Formula & Symmetry & Theory & Result \\
\hline
BiIn3S6 & P21/m & r²SCAN+rVV10 & m$_{e}$* 0.54 m0 \\
LiSGaF (LiSrGaF$_{6}$) & P$\bar{3}$1c & HSE06 hybrid DFT & calculated minimum direct band gap 9.00 eV; calculated energy gap including spin-orbit interaction 8.95 eV \\